Simulation summary

At the r2SCAN level, H_i near the SiO2/Si0.5Ge0.5(001) interface, Si0.5Ge0.5 strained to Si (8.6 Å into the Si0.5Ge0.5 from interface 1, bonded to 1 Ge + 1 Si at charge +1, bonded to 1 Si at charge -1) (remark: one site in one model; includes a wider rearrangement of the stack; the same calculation in HSE06 missed its lab check) shows an ε(+1/-1) − E_VBM, Si0.5Ge0.5 of 0.06 eV.